| compound | space group | case | theory | remark | result | measured |
|---|---|---|---|---|---|---|
| Ta₃NbCN₃ | No. 8 | 6 GPa | PBE | - | density of states within about 0.2 eV of the Fermi energy 0.318 states/eV per atom | - |
| In₂SiGeO₇ | No. 8 | - | PBEsol | - | average electron effective mass 0.30 mₑ | - |
| hafnium monoboride | No. 225 | using the HfC cell parameters | PBEsol | - | calculated E_g 0.00 eV | unstrained HfB (cubic, Fm-3m): band gap = 0 eV (a metal, no gap) |
| MgNi3O4 | R-3m | +1.2% biaxial strain in the (11-20) plane | PET-OMat-S (machine-learned potential) | - | strain-induced change in total energy 2.761 meV/atom; ⟨σ_∥⟩ (tension positive) 3.912 GPa | - |
| PtSn4 | Ccce | -2.4% biaxial strain in the (001) plane | r²SCAN | - | d_max from Sn to its first coordination shell 2.999 angstrom; (001) out-of-plane strain 1.664 % | - |
| TaZrCN | No. 160 | - | PBE | doubtful: it includes the strain energy of another functional's geometry | formation energy per atom -1.24 eV/atom | - |
| CoNi₂Cu₃Sn₂ | No. 6 | -1.5% [100] uniaxial strain | PBEsol | - | volume 12.9 Å³ per atom | - |
| MnFe₂Co₂Ni₇ | No. 38 | - | SevenNet-0 (machine-learned potential) | - | volume 11.0 Å³ per atom | - |
| Mn₃CuZn₄ | No. 229 | - | PBEsol | - | density of states within about 0.4 eV of the Fermi energy 0.545 states/eV per atom; largest on-site spin moment 3.264 μB | - |
| Pb₂AlTaO₆ | No. 123 | - | MACE-MPA-0 (machine-learned potential) | - | volume 12.7 Å³ per atom | - |
| CoNiTi2O6 | R3 | - | rigid-ion Morse (force field) | without LO-TO splitting | top zone-centre optical mode 796 cm^-1 | - |
| cubic rubidium manganese fluoride | - | (001) plane strained biaxially by +2%, remaining dimensions unchanged | PBEsol | - | largest on-site spin moment 4.113 μB; strain-induced change in total energy 5.252 meV/atom; ⟨σ_∥⟩ (tension positive) 2.822 GPa | - |
| InHF₂ | No. 123 | ε_biax = -1.5% in the (001) plane | GW (G0W0@PBE) | - | calculated E_g 3.35 eV | - |
| Bi₆Te₅Se | No. 156 | ε_biax = -1% in the (0001) plane | PBE+D3(BJ) | - | lattice parameter a 4.344 angstrom; unit-cell parameter c 23.92 angstrom; ρ 8.372 g cm⁻³; mean nearest-neighbor separation 3.074 angstrom; distance from bismuth to the closest atom in its first coordination shell 3.042 angstrom; d_max from Bi to its first coordination shell 3.238 angstrom | - |
| ScZrTaV | Pmm2 | - | PBE | - | volume 19.2 Å³ per atom | - |
| Pd₄Au₃Ag₂Sn₃ | No. 164 | - | rev-vdW-DF2 | - | calculated E_g 0.00 eV | - |
| In₂GaAlO₆ | No. 187 | -1.6% [0001] uniaxial strain | PBE | doubtful | m_h* (harmonic average over directions) 1.797 mₑ | - |
| HgZnS₂ | No. 160 | - | PBE | - | calculated E_g 0.31 eV | - |
| Cd₂SSe | No. 115 | - | PET-OMAD-S (machine-learned potential) | - | formation energy per atom -0.59 eV/atom | - |
| MoWS3Se | - | sheet | r²SCAN | doubtful | E_vac − E_CBM 4.21 eV | - |
| In₂ZnF₄ | No. 139 | - | r²SCAN | - | volume 16.8 Å³ per atom | - |
| InAlN₂ | No. 156 | - | PBE | - | volume 13.2 Å³ per atom | - |
| YInN2 | P4/mmm | on the lattice of YScN2 | PBEsol | - | Voigt–Reuss–Hill shear modulus 124.1 GPa; VRH Young's modulus 311.3 GPa; stiffness matrix element C11 378.5 GPa; stiffness matrix element C12 128.8 GPa; stiffness matrix element C13 121.4 GPa; stiffness matrix element C33 397.5 GPa | - |
| Ag4I3Cl | Pm-3m | - | PBE | - | m_h* (harmonic average over directions) 0.415 mₑ; Voigt–Reuss–Hill shear modulus 10.14 GPa; VRH Young's modulus 27.83 GPa; stiffness matrix element C11 52.78 GPa; stiffness matrix element C12 28.24 GPa | - |